Simulation summary

Task: estimate the rev-vdW-DF2 result for an adatom of Zr on free-standing monolayer 2H-MoTe2 (remark: the same atoms are lower as another defect; not checked against measurements).
Answer: binding energy of the free neutral atom to the sheet (positive if bound) 2.26 eV

Q: What does r2SCAN+rVV10 give for Ni_ad on the Se-terminated surface of free-standing monolayer WSSe (Janus 2H) (remark: not checked against measurements)?
A: The binding energy of the free neutral atom to the sheet (positive if bound) is 2.49 eV.

Task: estimate the rev-vdW-DF2 result for an intralayer W interstitial in free-standing monolayer WSi2N4 (remark: the same atoms are lower as another defect; not checked against measurements).
Answer: binding energy of the free neutral atom to the sheet (positive if bound) -1.08 eV

Q: What does r2SCAN+rVV10 give for an adatom of vanadium on free-standing monolayer 2H-MoS2 (remark: not checked against measurements)?
A: The binding energy of the free neutral atom to the sheet (positive if bound) is 2.45 eV.

Q: What does rev-vdW-DF2 give for manganese interstitial embedded in the layer of an unsupported 2H-MoSe2 monolayer (remark: the same atoms are lower as another defect; not checked against measurements)?
A: The binding energy of the free neutral atom to the sheet (positive if bound) is 0.97 eV.